First-principles data

At the r²SCAN level, Sr3Mg2In4 in C2/m shows a Sr 4d projected DOS at the Fermi level (states/eV per Sr atom) of 0.47, an In 5s projected DOS at the Fermi level (states/eV per In atom) of 0.020 and an In 5p projected DOS at the Fermi level (states/eV per In atom) of 0.59.